Calculated properties

1. VSeS [P3m1], superlattice, 3/3 stacking: PBEsol+DMFT largest screened d-shell local moment in the paramagnetic phase 0.498 μ_B, largest instantaneous d-electron local moment 1.906 μ_B, quasi-particle mass in units of the bare band mass 1.463
2. HfCo<sub>2</sub>Si<sub>2</sub> [I4/mmm]: PBEsol+DMFT largest screened d-shell local moment in the paramagnetic phase 0.113 μ_B, largest instantaneous d-electron local moment 1.347 μ_B, quasi-particle mass in units of the bare band mass 1.238
3. AlAuNiHf [P-3m1]: PBEsol+DMFT largest screened d-shell local moment in the paramagnetic phase 0.063 μ_B, largest instantaneous d-electron local moment 1.021 μ_B, quasi-particle mass in units of the bare band mass 1.086
4. GaAlFe<sub>6</sub> [P4/mmm], superlattice, 1/1 stacking: PBEsol+DMFT largest screened d-shell local moment in the paramagnetic phase 2.257 μ_B, largest instantaneous d-electron local moment 2.567 μ_B